DFT results

Formula	Symmetry	System	Theory	Result
BaGa2Se4	Cccm	vanadium substituting for Ga	DFT-HSE06	transition level above valence band (+1/0) 0.52 eV; transition level below conduction band (+1/0) 2.29 eV; transition level above valence band (0/-1) 2.37 eV; transition level below conduction band (0/-1) 0.44 eV
ordered Hg0.25Cd0.75Te	P-43m	Li substituting for Cd (Li_{Cd})	r2SCAN+rVV10 with HSE06 band edges	transition level above valence band (0/-1) 0.04 eV; transition level below conduction band (0/-1) 1.08 eV
Ti3GeO8	C222	native O interstitial (O_{i})	DFT-HSE06	transition level above valence band (+3/+2) 0.55 eV; transition level below conduction band (+3/+2) 3.41 eV; transition level above valence band (+2/0) 1.31 eV; transition level below conduction band (+2/0) 2.65 eV; transition level above valence band (0/-2) 2.90 eV; transition level below conduction band (0/-2) 1.06 eV
ZrRhSb	F-43m	Sn on Sb's site	r2SCAN with HSE06 band edges	transition level above valence band (0/-1) 0.03 eV; transition level below conduction band (0/-1) 1.51 eV